Computed values

Formula, Functional, Remark, Energy barrier for interstitial carbon migration parallel to [-111] [eV], Energy barrier for interstitial carbon migration parallel to [2-57] [eV]
C diffusion along the Σ13 (431)[-111] symmetric tilt grain boundary in fcc Cu, DFT-r2SCAN, this method missed its lab check, 0.82, 1.10